Calculations on silver cyanide [P6mm] with optB86b-vdW (remark: doubtful: it relaxed to a cell whose proportions differ from the given one's by over 8%) yield an electron band mass of 0.36 m0.